Calculated properties

According to transition-state theory on optB88-vdW//r2SCAN+rVV10, the reaction [C2H3O2]* + Ru(EtCp)(NC4H4) → EtCp* + [C2H3O2]Ru(NC4H4) (Ru(EtCp)(NC4H4) = (ethylcyclopentadienyl)(pyrrolyl)ruthenium) at a full inhibitor layer of acetic acid (bound by AcOH + OH* → C2H3O2* + H2O; 3.4 per nm²) on amorphous SiO₂ surface bearing 4.1 OH groups per nm² (1.45 nm² periodic slab, gas held at 10 Pa) (remark: not checked against measurements; a higher saddle may lie on the way; from a constrained structure, not a true saddle; one patch of a glass that a learned potential made; the by-product is still bonded; the slab has a lower form; with estimated vibrations) has a log10 of the net rate per site in s⁻¹ at 150 °C, ignoring competing reactions of -25.2, a log10 of the net rate per site in s⁻¹ at 250 °C, ignoring competing reactions of -19.9 and a log10 of the net rate per site in s⁻¹ at 350 °C, ignoring competing reactions of -16.6.